* Ca3Pb(CO3)4 (space group R32): r2SCAN meta-GGA ΔE_f -2.19 eV/atom
* Sc2HfRu3Si3 (space group Amm2): r2SCAN meta-GGA ΔE_f -0.98 eV/atom
* CuPdO3 (space group Cmc21): r2SCAN meta-GGA ΔE_f -0.51 eV/atom
* Na4Hf2Ge3O12 (space group R-3c): r2SCAN meta-GGA ΔE_f -2.46 eV/atom